Calculated properties

* Al4LaNi [Cmcm]: r2SCAN meta-GGA net moment 0.00 μB/atom
* Rb3Cu3As2 [R-3m]: r2SCAN+rVV10 net moment 0.00 μB/atom